Mn2Si2O7 (space group Cmcm) was studied in r2SCAN+U, where its normalized volume derivative of the magnetic moment, (V/M)(dM/dV) equals 0.11 and its bulk modulus B equals 86.7 GPa.
FeNi₂Al₃ (space group P4/mmm) was studied in DFT (r2SCAN), where its bare Drude plasma energy equals 4.56 eV, its minimum unscreened plasma energy over polarizations equals 3.11 eV, its lowest-energy plasmon equals 19.44 eV, its plasmonic quality factor −ε_1/ε_2 at 633 nm equals 0.20, its solar absorptance of an opaque sample equals 43 % and its VLT (10 nm film) equals 33 %.
Within r2SCAN+rVV10, Ta₂OCl₈ (space group C2/m) is found to have an E_coh (SOC) of 4.40 eV per atom.
Within DFT (r2SCAN), Zr₂PtGa₂ (space group C2/m) is found to have a mean Bader atomic volume of zirconium of 15.4 Å³, a mean Bader atomic volume of platinum of 23.9 Å³ and a mean Bader atomic volume of gallium of 18.4 Å³.
Within DFT (r2SCAN), Ti₄Nb₂Ge₃C₃ (space group C2/c) is found to have a Ti 3d contribution to N(E_F) in states per eV per Ti atom of 0.64, a Nb 4d contribution to N(E_F) in states per eV per Nb atom of 0.66, a Ge 4s contribution to N(E_F) in states per eV per Ge atom of 0.020, a Ge 4p contribution to N(E_F) in states per eV per Ge atom of 0.22 and a C 2p contribution to N(E_F) in states per eV per C atom of 0.060.
Within DFT (r2SCAN), AgSnTeO₆ (space group C2/c) is found to have a shortest Te–O bond length of 1.91 angstrom, a shortest Sn–O bond length of 2.03 angstrom and a shortest Ag–O bond length of 2.17 angstrom.
AcH(CN₂) (space group P2₁/m) was studied in r2SCAN shifted to the HSE06 gap, where its index of refraction at 589 nm for light polarized 45° from the c-axis equals 1.89, its refractive index along the b axis at 589 nm equals 1.97 and its RI at 589 nm (vibration direction 31° from a) equals 2.48.
Within r2SCAN+U, Rb2NpCl6 (space group Fm-3m) is found to have a magnetic moment of 0.33 Bohr magnetons per atom.